When the Na_Zn defect in 2H-ZnSe is calculated with the study of a defect (r²SCAN, against HSE06's band edges, with one trapped carrier's self-interaction removed), the mid-gap defect formation energy in the most favourable chemical-potential limit is 0.45 eV.